First-principles data

MgAl2SnO6 (space group #155), at 4 GPa by DFT (r2SCAN) => reciprocal of the direction-averaged inverse hole effective mass 0.759 m_0